First-principles data

| crystal | symmetry | method | ε2^inter(3 eV) | ε2^inter(5 eV) |
|---|---|---|---|---|
| CoPtSi4 | R-3m | DFT (r2SCAN) | 11 | 14 |